Calculated properties

the aqueous reaction HF + GeH2(OH)(GeH3) → GeH4 + GeH2F(OH), undissociated molecules at 1 mol/L in pure water, no explicit solvent | DLPNO-CCSD(T)/CBS//B3LYP-D4 plus ωB97M-V/SMD solvation (remark: checked against only a few measurements; the continuum hydrates HF too weakly) | ΔG at 25 °C: -41.9 kJ mol⁻¹
the aqueous reaction HF + Si(OH)2(OSiH3)(CH2SiH3) → SiH3(OH) + SiF(OH)2(CH2SiH3), undissociated molecules at 1 mol/L in pure water, no explicit solvent | ωB97M-V/SMD//B3LYP-D4 (remark: checked against only a few measurements; the continuum hydrates HF too weakly) | ΔG at 25 °C: -32.7 kJ mol⁻¹ | electronic energy of reaction: -24.3 kJ mol⁻¹